Calculations on the (100) facet of monoclinic AuPd4Sn in C2/m (8.4 Å thick) with rev-vdW-DF2 (remark: doubtful: it includes the strain energy of another functional's geometry) yield a surface energy of 1.65 J/m^2.

With MACE-MPA-0 (machine-learned potential), we obtain for the (001) facet of orthorhombic CuHfPt2 in Pmmn (9.6 Å thick) a surface energy of 1.28 J/m^2.